Calculations on the gas-phase dissociation HfCl2Br → HfClBr + Cl with r2SCAN-D4//ωB97X-D3(BJ) (remark: not checked against measurements) yield a bond dissociation energy at 0 K of 5.41 eV.

With r2SCAN+rVV10, we obtain for a surface O atom (bonded to Si, and to Zr of the adsorbate; 0.6 Å below the adsorbate-free surface's top heavy atom) beside reacted ZrCp(NMe2)3 (split into C9H17N2Zr (on O) and C2H6N (on Si)) on dehydrated a-SiO2 (strained, exposed Si sites, 1.4 free OH nm⁻²) (adsorbed at a surface density of 0.69 × 10¹⁴ per cm²) (remark: one small patch, and a learned potential made the glass; the surface is metastable, as it has a lower form; other products may be lower) a bond length d(O-Si) of 1.60 Å and an O–Zr bond length to the adsorbate of 2.04 Å.

With HSE06 on r2SCAN+rVV10 geometries, we obtain for AbC AcB-stacked antiparallel bilayer HfSe2 (+4% in-plane biaxial strain, sites labeled bottom to top, uppercase for anions and lowercase for cations) (remark: not checked against measurements) a computed Eg of 1.7 eV.

With r2SCAN + spin-orbit coupling + Boltzmann transport with a constant mean free path, we obtain for ScPtZn (No. 63) (r²SCAN meta-GGA geometry, axes labelled b, c, a from longest to shortest) (remark: the same calculation in r2SCAN missed its lab check; a component's sign depends on the scattering that is assumed) an ordinary low-field Hall coefficient RH for B ∥ a at 295 K (negative for electrons) of -0.519 ×10⁻¹⁰ m³/C, an ordinary RH (B ∥ b, B → 0, 295 K) of -0.554 ×10⁻¹⁰ m³/C, a RH (ordinary, B → 0, B ∥ c, T = 295 K, negative if electron-like) of -1.77 ×10⁻¹⁰ m³/C and a directional mean of the ordinary Hall coefficient for ωcτ ≪ 1 at 295 K (RH < 0 for electrons) of -0.949 ×10⁻¹⁰ m³/C.

Calculations on the point defect Cr_{Si} in beta-trisilicon tetranitride (charge 0, spin 1, about Cs symmetry, nucleus: Si with 4 N at 1.73 to 1.74 Å, 3.12 Å from the atom with the most spin, mean of 2 alike) with r2SCAN on HSE06 geometries yield a N↑ − N↓ in the atom's Voronoi cell of 0.008 electrons.

With r2SCAN with semicore states, we obtain for the 84 O atoms in amorphous 1:1:4 indium-gallium-zinc oxide (sample 3, generated by quenching, no defect introduced) (remark: such values missed their lab check; a learned potential made the glass) a site-averaged absolute value of C_Q for ¹⁷O (all O sites) of 3.08 MHz, a ⟨abs(C_Q)⟩ of ¹⁷O over the 21 sites with 3 metal–O bonds each of 4.63 MHz and a ⟨abs(C_Q)⟩ of ¹⁷O over the 63 sites with 4 metal–O bonds each of 2.57 MHz.

Calculations on an unsupported (001) nanosheet comprising 6 cationic layers of antipolar Pbca-Hf0.5Zr0.5O2 (indexed on a 10.0 × 5.2 × 5.1 Å cell, Hf and Zr in alternate planes, in-plane lattice relaxed, with areas as cut, bare) with one-shot HSE06 on r2SCAN+rVV10 orbitals and geometries (remark: not checked against measurements) yield a surface energy (mean of both faces) of 1.7 J/m², an E − E(bulk monoclinic P21/c) of 531.9 meV per cation and an E(parent bulk) − E(monoclinic P21/c bulk) of 55.1 meV per cation.

With LAK on r2SCAN geometries, we obtain for an O atom (bonded to 2 In and 1 Ga at 1.88 to 2.12 Å) in amorphous 2:1:2 indium-gallium-zinc oxide (sample 2, generated by quenching, no defect introduced) (remark: such values missed their lab check; a learned potential made the glass) a NQCC C_Q for ¹⁷O of 4.86 MHz.

With HSE06, we obtain for the point defect Na_{Mg} in normal spinel magnesium aluminum oxide (Δμi = 0 for all elements, relative to the elemental phases) (remark: a lower state may be missing; not checked against measurements) an energy of defect formation with the Fermi level at the gap centre of 3.24 eV, an energetically most favorable charge state, Fermi level halfway between VBM and CBM of -1 e, a formation energy (charge +1, Fermi level at VBM) of 5.20 eV, a formation energy (charge 0, Fermi level at VBM) of 5.82 eV and a formation energy (charge -1, Fermi level at VBM) of 6.83 eV.

With r2SCAN+rVV10, we obtain for a Pca2_1 ZrO2 (100) slab in vacuum (6 cation layers) (polar along c, each face carrying 1 × 2 F in place of 1 O per 26 Å²) (remark: the same calculation in HSE06 missed its lab check; the k-mesh can miss a band edge) an IE from the bulk valence band edge (two-face mean) of 8.18 eV.

Calculations on the SCl2⁺ + Cl + 2e⁻ channel in electron ionization of gaseous SCl3 with PBE0-D3(BJ)//ωB97X-D3(BJ) (remark: not checked against measurements) yield a thermodynamic threshold energy at 0 K of 10.26 eV.

With PBEsol, we obtain for monoclinic ZrO2 of space group P21/c doped with Y (12.5% of cation sites) and Ti (6.25% of cation sites), compensated by vacancies on 3.12% of O sites (relaxed lattice parameters and positions (zero stress), one Zr26Y4Ti2O62 SQS, no configurational averaging) an εr^S (static, mean) of 21.2, a lowest eigenvalue of the clamped static dielectric tensor of 17.1, an intermediate principal component of the static permittivity tensor (clamped) of 21.8 and a maximum principal value of the clamped static dielectric tensor (constant strain) of 24.7.

Calculations on interstitial O atom in the vicinity of the a-HfO2/a-In3GaZn2O8 interface (1.0 Å into the amorphous HfO2 from interface 1, bonded to 1 In + 2 O at charge +2, bonded to 1 Hf + 1 In + 1 Zn at charge -2) with TASK (remark: one site in one model; a metastable level in HSE06; the glass itself may hold the carrier; the same calculation in HSE06 missed its lab check) yield a 0/-1 trap level above the valence band edge of amorphous In3GaZn2O8 of 0.66 eV and a -1/-2 trap level above the valence band edge of amorphous In3GaZn2O8 of 0.32 eV.

Calculations on B on Mg's site next to Ti on Mg's site in MgO (Fm-3m) (charge +2, C1 but nearly Cs symmetry, local vibrational mode: the 2nd highest of 4) with PBEsol at r2SCAN's lattice (remark: its lab check passed, but had no case like this) yield a harmonic vibrational frequency of 1134 cm-1.

Calculations on the gas-phase reaction NiCp2 → NiCp + Cp with PBE0-D3(BJ) (remark: not checked against measurements) yield a ΔH_298K of reaction of 342.6 kJ/mol and a ΔrS at 298 K, 1 bar of 206 J/(mol K).

Calculations on an O atom (neighbours Ga at 1.83 Å (which has 4 O), Ga at 1.84 Å (3 O), Zn at 1.95 Å (4 O); 2.42 Å from the defect) at an O vacancy (charge +1; the missing O was bonded to 2 In and 1 Ga; nearest metals Ga at 1.8 Å, In at 2.5 Å, In at 2.5 Å, Zn at 2.9 Å and Ga at 3.0 Å) in amorphous 2:3:1 indium-gallium-zinc oxide with HSE06 on r2SCAN geometries (remark: not checked against measurements; a learned potential made the glass; it may ionize in a larger cell; this form is never the stable one in HSE06) yield an oxygen-17 isotropic hyperfine coupling (HFC) of -109 MHz, a ¹⁷O hyperfine coupling Axx (smallest-magnitude principal value) of -100 MHz, a principal value of A(¹⁷O) with the second-largest magnitude of -100 MHz and a principal ¹⁷O HFCC (largest in magnitude) of -128 MHz.